bare Co(0001), surface Co atom (bonded to 9 Co, and to S of the adsorbate; 0.1 Å above the adsorbate-free surface's top heavy atom; one of 2 alike) beside intact adsorbed EtSH, coverage 1.19 per nm² by PBEsol ΔSCF on r2SCAN+rVV10 geometries (remark: its lab check passed, but had no case like this; its calibration, in a metal, may not carry over; at best metastable, as a reacted form is lower; about the mean of a spin-split line) -> BE(Co 2p3/2) relative to the Fermi edge with single-line experimental calibration 778.24 eV